Computed values

With DD-r2SCAN, we obtain for Be(B) in cubic boron monoarsenide in F-43m, No. 216 (most stable geometry for each charge state) (remark: not checked against measurements) an isotropic principal value of the elastic dipole (positive if it expands the crystal) (charge -1, Fermi level at the valence band top) of 4.9 eV.
With HSEsol, we obtain for Ga(Sb) in gallium(III) antimonide (most stable geometry for each charge state) (remark: not checked against measurements) an isotropic principal value of the elastic dipole (positive if it expands the crystal) (charge -2, Fermi level at the valence band top) of -2.9 eV.
Calculations on Kᵢ in calcium difluoride in Fm-3m, No. 225 (in the energetically most favorable arrangement on its migration route) with GGA-PBEsol (remark: not checked against measurements) yield an isotropic principal value of the elastic dipole (positive if it expands the crystal) (charge +1, Fermi level at the valence band top) of 11.2 eV.
Calculations on Fe(Si) in zinc blende SiGe (chemically ordered alloy, most stable configuration at every charge state) with DD-r2SCAN (remark: not checked against measurements) yield an isotropic principal value of the elastic dipole (positive if it expands the crystal) (charge -1, Fermi level at the valence band top) of 1.8 eV.
With DD-r2SCAN, we obtain for Ge(Zn) in zinc monoselenide (most stable geometry for each charge state) (remark: not checked against measurements) an isotropic principal value of the elastic dipole (positive if it expands the crystal) (charge 0) of 6.5 eV.
Calculations on Pt(Co) in cobalt metal in Fm-3m, No. 225 with GGA-PBEsol (remark: the same calculation in RPBE missed its lab check) yield an isotropic principal value of the elastic dipole (positive if it expands the crystal) of 8.4 eV.
With r2SCAN meta-GGA, we obtain for Co on Cd's site in zinc-blende CdTe in F-43m (in its lowest form at each charge) (remark: not checked against measurements) an isotropic principal value of the elastic dipole (positive if it expands the crystal) (charge 0) of -4.8 eV.
Calculations on Cd(Ga) in gallium monoarsenide (most stable geometry for each charge state) with DD-r2SCAN yield an isotropic principal value of the elastic dipole (positive if it expands the crystal) (charge -1, Fermi level at the valence band top) of 4.5 eV.